GaP (gallium(III) phosphide) (F4̄3m), interstitial hydrogen at a coherent (111) twin boundary, rotation-type twin boundary, +1 charge state, with respect to its preferred bulk site on the energetically favored side of the polar interface / PBEsol on rescaled r²SCAN geometries (VASP) (remark: not checked against measurements; uncertain by about 0.005 eV from the potential step across the fault) / site energy E_site for a position adjacent to 1 P and offset 0.1 Å from the middle of the fault toward the cation-polar face -0.044 eV